Calculated properties

Task: estimate the vdW-DF-cx result for monoclinic Bi4GeS7 (P21/m).
Answer: calculated density 6.50 g cm⁻³ and E_hull (compound itself excluded from the hull) 37 meV atom⁻¹

Task: estimate the r2SCAN+U result for Hg4Ti6Ta4O25 (P2/c).
Answer: calculated density 7.53 g cm⁻³ and E_hull (compound itself excluded from the hull) 37 meV atom⁻¹